DFT results

## BaLaCoGa$_6$ [F$\bar{4}$3m]
r2SCAN results
crystal density: 6.63 g/cm3
decomposition energy (negative if stable): 176 meV atom⁻¹
crystal binding energy relative to isolated atoms: 3.46 eV per atom
electronic density of states at the Fermi level N(E$_F$): 0.35 per eV per atom

## CdZn$_2$TeSe$_2$(010) [Cc]
r2SCAN+rVV10 results
VBM depth below vacuum: 5.8 eV

## VWNi2 [P21/m]
r2SCAN results
maximum local moment m$_{max}$: 0.78 Bohr magnetons
saturation magnetic polarisation J$_s$: 0.03 T
absolute DOS spin polarization at E$_F$: 0.00 %
ferromagnetic stabilization energy relative to the lowest competing magnetic order: -10 meV per magnetic atom

## α-P$_4$S$_5$
r2SCAN+rVV10 results
formation energy per atom: -0.2 eV per atom
experimental value: formation enthalpy -72.8 kcal/mol (298 K)

## CuRuO$_3$ [P2$_1$/c]
r2SCAN results
total magnetic moment per atom: 0.0 μB/atom

## CaMgSi [F-43m]
diffusion Monte Carlo on cohesion (with LDA's fixed nodes) results
atomisation energy per atom calculated with diffusion QMC: 3.02 eV per atom

## CuTiO3 [Cc]
r2SCAN+U results
formation energy per atom: -2.2 eV per atom

## YMnO3 [P63cm]
r2SCAN results
compression modulus: 167 GPa